Calculated properties

Co segregated to a substitutional site at the Σ5 (310)[001] STGB in fcc Cu, 40-site bicrystal, 3.6 Å wide at its narrowest, GBs every 12 Å, one Co atom per 0.20 nm² of GB, strained along the GB normal at 0 K with lateral lattice constants fixed, ε = 0 at the pristine bicrystal length, positive = tensile by PBEsol (remark: not fully relaxed) -> normal stress (at 20.25% strain) 14.4 GPa, normal stress (at 21% strain) 13.9 GPa